- Ti3PdPt2Sn3 [P3m1]: DFT (r2SCAN) mean atomic volume 19.7 A^3/atom